DFT results

## Si(100)-(2×1):H with one H on each dimer atom, etch step (*Si)2(*SiH)SiCl + HCl(g) → (*Si)(*SiH)SiCl2 + *SiH (HCl breaking the Si-Si back bond), 1.18 nm^2 surface supercell
transition-state theory on rev-vdW-DF2//r²SCAN+rVV10 results
remark: r2SCAN+rVV10 missed its lab check on barriers; other bonds change too
log10 of the rate per vacant site in s⁻¹ for barrier crossing from the gas phase, 1 Torr and 25 °C: -17.8
log10 of the rate per vacant site in s⁻¹ for barrier crossing from the gas phase, 1 Torr and 250 °C: -8.9
log10 of the rate per vacant site in s⁻¹ for barrier crossing from the gas phase, 1 Torr and 600 °C: -4.1
log10 of the unimolecular rate constant in s⁻¹ at 25 °C, adsorbed state to transition state: -11.2
log10 of the unimolecular rate constant in s⁻¹ at 250 °C, adsorbed state to transition state: -1.3

## fluorinated bixbyite In2O3(111), with 3.4 F per nm², ligand transfer F* + HCl → Cl* + HF, which hands Cl to a top In atom (originally bonded to 3 O and 3 F), 1.78 nm² cell
transition-state theory on r²SCAN+rVV10 results
remark: this method missed its lab check on barriers; a barrierless path may exist
log10 of the rate per vacant site in s⁻¹ for barrier crossing from the gas phase, 1 Torr and 150 °C: 1.0
log10 of the rate per vacant site in s⁻¹ for barrier crossing from the gas phase, 1 Torr and 250 °C: 1.2
log10 of the rate per vacant site in s⁻¹ for barrier crossing from the gas phase, 1 Torr and 350 °C: 1.4
log10 of the unimolecular rate constant in s⁻¹ at 150 °C, adsorbed state to transition state: 7.9
log10 of the unimolecular rate constant in s⁻¹ at 250 °C, adsorbed state to transition state: 8.5
log10 of the unimolecular rate constant in s⁻¹ at 350 °C, adsorbed state to transition state: 9.0

## low-cristobalite SiO2(101) with 4.9 single silanol groups per square nanometre, reaction O-Si(nPr)(OMe)2* + H2O → O-Si(nPr)(OH)(OMe)* + MeOH (co-reactant's ligand exchange; following O-H* + Si(nPr)(OMe)3 → O-Si(nPr)(OMe)2* + MeOH; the grafted Si is bonded to one O of the surface), periodic surface cell, 1.63 nm²
transition-state theory on ωB97M-V//r²SCAN+rVV10 with a CCSD(T) cluster correction results
remark: r2SCAN+rVV10 missed its lab check on barriers; a higher saddle may lie on the way
log₁₀ of the rate of crossing the barrier from the gas, per free site, in s⁻¹, at p = 1 Torr and T = 100 °C: -10.7
log₁₀ of the rate of crossing the barrier from the gas, per free site, in s⁻¹, at p = 1 Torr and T = 200 °C: -8.3
log₁₀ of the rate of crossing the barrier from the gas, per free site, in s⁻¹, at p = 1 Torr and T = 300 °C: -6.8
log₁₀ of the rate of crossing the barrier from the gas, per free site, in s⁻¹, at p = 1 Torr and T = 400 °C: -5.7
log10 of the rate coefficient in s⁻¹ for crossing the barrier out of the adsorbed state at 100 °C: -7.4
log10 of the rate coefficient in s⁻¹ for crossing the barrier out of the adsorbed state at 200 °C: -3.4

## clean TiN(100), reaction H2 → H* + H* (dissociative adsorption), periodic surface cell, 1.16 nm²
transition-state theory on RPBE//r²SCAN+rVV10 results
remark: r2SCAN+rVV10 missed its lab check on barriers
log₁₀ of the rate of crossing the barrier from the gas, per free site, in s⁻¹, at p = 1 Torr and T = 100 °C: -10.2
log₁₀ of the rate of crossing the barrier from the gas, per free site, in s⁻¹, at p = 1 Torr and T = 200 °C: -7.3
log₁₀ of the rate of crossing the barrier from the gas, per free site, in s⁻¹, at p = 1 Torr and T = 300 °C: -5.4
log₁₀ of the rate of crossing the barrier from the gas, per free site, in s⁻¹, at p = 1 Torr and T = 400 °C: -4.0

## clean Si(001)-2×1, reaction Ge2H6(g) → Ge2H5* + H* (dissociative adsorption) at neighbouring atoms of two dimers in one row (bare Ge and bare Ge), 2.36 nm² cell
transition-state theory on HSE06-D3(BJ)//r²SCAN+rVV10 results
remark: r2SCAN+rVV10 missed its lab check on barriers
log₁₀ of the rate of crossing the barrier from the gas, per free site, in s⁻¹, at p = 1 Torr and T = 400 °C: 3.6
log₁₀ of the rate of crossing the barrier from the gas, per free site, in s⁻¹, at p = 1 Torr and T = 600 °C: 3.0
log₁₀ of the rate of crossing the barrier from the gas, per free site, in s⁻¹, at p = 1 Torr and T = 800 °C: 2.7
log₁₀ of the rate of crossing the barrier from the gas, per free site, in s⁻¹, at p = 1 Torr and T = 1000 °C: 2.5
log10 of the rate coefficient in s⁻¹ for crossing the barrier out of the adsorbed state at 400 °C: 9.1
log10 of the rate coefficient in s⁻¹ for crossing the barrier out of the adsorbed state at 600 °C: 9.7

## bare InP(110), reaction Al(CH3)3(g) → Al(CH3)2* + CH3* (dissociative adsorption; Al(CH3)2 goes to the P atom and CH3 to the In atom) at two bonded surface atoms (bare In and bare P), slab area 1.47 nm² per cell
transition-state theory on RPBE//r²SCAN+rVV10 results
remark: r2SCAN+rVV10 missed its lab check on barriers
base-10 logarithm of the forward reaction rate (s⁻¹ per vacant site) for the gaseous reactant at 1 Torr and 700 °C: 0.1

## otherwise clean GaP(001)-2×4 with mixed dimers, reaction H2(g) + CH3* → H* + CH4(g) (exchange with a surface group; the molecule's H atom bonds to the surface group's C atom, and the rest of the molecule stays on the surface) at a surface Ga atom, a neighbouring P bears H, 2.36 nm² cell
transition-state theory on HSE06-D3(BJ)//r²SCAN+rVV10 results
remark: not checked against measurements
log₁₀ of the rate of crossing the barrier from the gas, per free site, in s⁻¹, at p = 1 Torr and T = 400 °C: -8.8
log₁₀ of the rate of crossing the barrier from the gas, per free site, in s⁻¹, at p = 1 Torr and T = 550 °C: -6.4
log₁₀ of the rate of crossing the barrier from the gas, per free site, in s⁻¹, at p = 1 Torr and T = 700 °C: -4.8

## AlN(10-10) surface passivated with one fluorine atom on every top-layer aluminum and one hydrogen atom on every top-layer nitrogen, etch step *AlF + HCl(g) → *AlF-Cl + H (on 1 N) (HCl splitting its H-Cl bond), supercell cross-section 0.93 nm²
transition-state theory on r²SCAN+rVV10 results
remark: not checked against measurements; a higher saddle may lie on the way
base-10 logarithm of the reaction rate in s⁻¹ per unoccupied site, starting from the gaseous reactant at 1 Torr and 25 °C: -26.1
base-10 logarithm of the reaction rate in s⁻¹ per unoccupied site, starting from the gaseous reactant at 1 Torr and 250 °C: -14.1
base-10 logarithm of the reaction rate in s⁻¹ per unoccupied site, starting from the gaseous reactant at 1 Torr and 600 °C: -7.6
common logarithm of the rate coefficient in s⁻¹ for crossing the barrier from the adsorbed state at 25 °C: -23.8
common logarithm of the rate coefficient in s⁻¹ for crossing the barrier from the adsorbed state at 250 °C: -8.9
common logarithm of the rate coefficient in s⁻¹ for crossing the barrier from the adsorbed state at 600 °C: -0.9

## β-Si3N4(0001) with 6.0 NH2 and 6.0 NH per nm², etch step (*N)2GeF2 + H2O(g) → (*N)GeF2(OH) + *NH (H2O breaking the Ge-N back bond; once the site has reacted with 1 HF; Ge in place of the reacting Si atom; the site also has a dative bond to *NH2), 1.50 nm² cell
transition-state theory on HSE06-D3(BJ)//r²SCAN+rVV10 results
remark: r2SCAN+rVV10 missed its lab check on barriers; a higher saddle may lie on the way
base-10 logarithm of the reaction rate in s⁻¹ per unoccupied site, starting from the gaseous reactant at 1 Torr and 25 °C: -10.1
base-10 logarithm of the reaction rate in s⁻¹ per unoccupied site, starting from the gaseous reactant at 1 Torr and 250 °C: -5.2
base-10 logarithm of the reaction rate in s⁻¹ per unoccupied site, starting from the gaseous reactant at 1 Torr and 600 °C: -2.4
common logarithm of the rate coefficient in s⁻¹ for crossing the barrier from the adsorbed state at 25 °C: -8.7
common logarithm of the rate coefficient in s⁻¹ for crossing the barrier from the adsorbed state at 250 °C: 0.3
common logarithm of the rate coefficient in s⁻¹ for crossing the barrier from the adsorbed state at 600 °C: 5.1

## clean Si(001)-2×1 with one C atom at the nearest top-layer site of the same type, not bonded to the site, reaction AsH3(g) → AsH2* + H* (dissociative adsorption) at the two atoms of one dimer (bare Si and bare Si), periodic surface cell, 2.36 nm²
transition-state theory on r²SCAN+rVV10 results
remark: this method missed its lab check on barriers
log₁₀ of the rate of crossing the barrier from the gas, per free site, in s⁻¹, at p = 1 Torr and T = 600 °C: 4.4
log₁₀ of the rate of crossing the barrier from the gas, per free site, in s⁻¹, at p = 1 Torr and T = 800 °C: 4.1
log₁₀ of the rate of crossing the barrier from the gas, per free site, in s⁻¹, at p = 1 Torr and T = 1000 °C: 4.0
log10 of the rate coefficient in s⁻¹ for crossing the barrier out of the adsorbed state at 400 °C: 8.7
log10 of the rate coefficient in s⁻¹ for crossing the barrier out of the adsorbed state at 600 °C: 9.7
log10 of the rate coefficient in s⁻¹ for crossing the barrier out of the adsorbed state at 800 °C: 10.2

## H-covered Ge(110), reaction GeCl2(g) + H* → GeHCl2* (insertion in a surface bond) at a surface Ge atom, 1.36 nm² cell
transition-state theory on HSE06-D3(BJ)//r²SCAN+rVV10 results
remark: not checked against measurements
log₁₀ of the rate of crossing the barrier from the gas, per free site, in s⁻¹, at p = 1 Torr and T = 300 °C: -3.3
log₁₀ of the rate of crossing the barrier from the gas, per free site, in s⁻¹, at p = 1 Torr and T = 400 °C: -2.6
log₁₀ of the rate of crossing the barrier from the gas, per free site, in s⁻¹, at p = 1 Torr and T = 500 °C: -2.1
log10 of the rate coefficient in s⁻¹ for crossing the barrier out of the adsorbed state at 300 °C: 1.9
log10 of the rate coefficient in s⁻¹ for crossing the barrier out of the adsorbed state at 400 °C: 3.5
log10 of the rate coefficient in s⁻¹ for crossing the barrier out of the adsorbed state at 500 °C: 4.7

## otherwise clean GaAs(111)A-2×2, reaction AsH3(g) + CH3* → AsH2* + CH4(g) (exchange with a surface group; the molecule's H atom bonds to the surface group's C atom, and the rest of the molecule stays on the surface) at a surface Ga atom, H on an adjacent As, 1.66 nm² surface cell
transition-state theory on ωB97M-V//r²SCAN+rVV10 results
remark: not checked against measurements
log₁₀ of the rate of crossing the barrier from the gas, per free site, in s⁻¹, at p = 1 Torr and T = 400 °C: -3.8
log₁₀ of the rate of crossing the barrier from the gas, per free site, in s⁻¹, at p = 1 Torr and T = 550 °C: -2.7
log₁₀ of the rate of crossing the barrier from the gas, per free site, in s⁻¹, at p = 1 Torr and T = 700 °C: -1.9
log10 of the rate coefficient in s⁻¹ for crossing the barrier out of the adsorbed state at 400 °C: 2.8
log10 of the rate coefficient in s⁻¹ for crossing the barrier out of the adsorbed state at 550 °C: 4.5
log10 of the rate coefficient in s⁻¹ for crossing the barrier out of the adsorbed state at 700 °C: 5.6

## clean GaN (10-10), reaction SiH4(g) → SiH3* + H* (dissociative adsorption; SiH3 goes to the N atom and H to the Ga atom) at two bonded surface atoms (bare Ga and bare N), periodic surface cell, 1.32 nm²
transition-state theory on HSE06-D3(BJ)//r²SCAN+rVV10 results
remark: r2SCAN+rVV10 missed its lab check on barriers
log₁₀ of the rate of crossing the barrier from the gas, per free site, in s⁻¹, at p = 1 Torr and T = 700 °C: 4.4
log₁₀ of the rate of crossing the barrier from the gas, per free site, in s⁻¹, at p = 1 Torr and T = 900 °C: 4.1
log₁₀ of the rate of crossing the barrier from the gas, per free site, in s⁻¹, at p = 1 Torr and T = 1100 °C: 4.0
log10 of the rate coefficient in s⁻¹ for crossing the barrier out of the adsorbed state at 700 °C: 11.0
log10 of the rate coefficient in s⁻¹ for crossing the barrier out of the adsorbed state at 900 °C: 11.2
log10 of the rate coefficient in s⁻¹ for crossing the barrier out of the adsorbed state at 1100 °C: 11.2

## amorphous InGaZnO4 with a surface OH concentration of 6.9 per nm², reaction O-AlMe(OiPr)* + H2O → O-Al(OH)(OiPr)* + CH4 (co-reactant's ligand exchange; following O-H* + AlMe2(OiPr) → O-AlMe(OiPr)* + CH4; the grafted Al is bonded to two O of the surface), periodic surface cell, 1.16 nm²
transition-state theory on HSE06-D3(BJ)//r²SCAN+rVV10 results
remark: r2SCAN+rVV10 missed its lab check on barriers; one patch of a glass that a learned potential made
log₁₀ of the rate of crossing the barrier from the gas, per free site, in s⁻¹, at p = 1 Torr and T = 100 °C: -4.5
log₁₀ of the rate of crossing the barrier from the gas, per free site, in s⁻¹, at p = 1 Torr and T = 200 °C: -3.2
log₁₀ of the rate of crossing the barrier from the gas, per free site, in s⁻¹, at p = 1 Torr and T = 300 °C: -2.3
log₁₀ of the rate of crossing the barrier from the gas, per free site, in s⁻¹, at p = 1 Torr and T = 400 °C: -1.6
log10 of the rate coefficient in s⁻¹ for crossing the barrier out of the adsorbed state at 100 °C: -4.4
log10 of the rate coefficient in s⁻¹ for crossing the barrier out of the adsorbed state at 200 °C: -0.9

## fluorinated wurtzite ZnO(10-10) with 11.9 F/nm², ligand transfer F* + SiHCl(CH3)2 → H* + SiFCl(CH3)2, which hands H to a top Zn atom (originally bonded to 4 F and 1 O), 1.34 nm^2 surface supercell
transition-state theory on RPBE//r²SCAN+rVV10 results
remark: r2SCAN+rVV10 missed its lab check on barriers; other bonds change too; the surface is metastable, as it has a lower form
log10 of the rate per vacant site in s⁻¹ for barrier crossing from the gas phase, 1 Torr and 150 °C: -14.9
log10 of the rate per vacant site in s⁻¹ for barrier crossing from the gas phase, 1 Torr and 250 °C: -12.0
log10 of the rate per vacant site in s⁻¹ for barrier crossing from the gas phase, 1 Torr and 350 °C: -9.9

## (100) LiF, ligand transfer F* + HCl → Cl* + HF, which hands Cl to a top Li atom (originally bonded to 5 F), 1.18 nm^2 surface supercell
transition-state theory on HSE06-D3(BJ)//r²SCAN+rVV10 results
remark: r2SCAN+rVV10 missed its lab check on barriers; a lower path may exist
log10 of the rate per vacant site in s⁻¹ for barrier crossing from the gas phase, 1 Torr and 150 °C: -2.5
log10 of the rate per vacant site in s⁻¹ for barrier crossing from the gas phase, 1 Torr and 250 °C: -1.5
log10 of the rate per vacant site in s⁻¹ for barrier crossing from the gas phase, 1 Torr and 350 °C: -0.8
log10 of the unimolecular rate constant in s⁻¹ at 150 °C, adsorbed state to transition state: 3.0
log10 of the unimolecular rate constant in s⁻¹ at 250 °C, adsorbed state to transition state: 4.7
log10 of the unimolecular rate constant in s⁻¹ at 350 °C, adsorbed state to transition state: 5.9